First-principles data

Formula	Space group	Theory	r²SCAN orientation-averaged coefficient of linear thermal expansion at room temperature [ppm/K]	r2SCAN average linear TEC in the range 300–1000 K [ppm/K]	Thermodynamic Gruneisen parameter γ$_{th}$ at room temperature from the r2SCAN meta-GGA	Thermal pressure coefficient αK_T at room temperature calculated with r²SCAN [MPa/K]
Th$_{2}$Os$_{3}$Al$_{9}$	#63	r²SCAN, quasi-harmonic to first order	8.0	8.7	1.57	3.39